Simulation summary

crystal & symmetry & functional & net magnetization [μB/atom] \\
\hline
AlAmTeO$_{6}$ & P$\bar{3}$1c & r²SCAN & 0.67 \\
Tl$_{3}$Mn$_{2}$Cl$_{2}$F$_{5}$ & I4/mmm & r²SCAN+U+rVV10 & 0.00 \\
HfMn$_{3}$P$_{2}$ & C2/m & r²SCAN & 0.52 \\
Pd$_{3}$Pt$_{4}$Ag$_{2}$ & P3m1 & r²SCAN & 0.00 \\
KYCuBr$_{6}$ & C2 & r²SCAN+U+rVV10 & 0.00 \\
FeNi5Pt2 & Pbam & r²SCAN & 0.98 \\
Y$_{8}$GaGe$_{3}$Te$_{4}$ & R$\bar{3}$m & r²SCAN+rVV10 & 0.02 \\
Zn2TcBr8 & C2/m & r²SCAN+rVV10 & 0.00 \\
Cs$_{2}$RbVCl$_{6}$ & Fm$\bar{3}$m & r²SCAN+U+rVV10 & 0.20 \\
YMnCuSi$_{2}$ & I$\bar{4}$m2 & r²SCAN & 0.70 \\
Ba$_{2}$Mg$_{6}$PdZn & Fm$\bar{3}$m & r²SCAN & 0.18 \\
FeZrF$_{6}$ & Immm & r²SCAN+U & 0.00 \\
V$_{6}$InSi & Pm$\bar{3}$ & r²SCAN & 0.00 \\
ferric borate & P2$_{1}$/c & r²SCAN+U & 0.00 \\
CaLa$_{2}$Au & P4mm & r²SCAN & 0.00 \\
Ba3CrU2S9 & P-3m1 & r²SCAN+rVV10 & 0.40 \\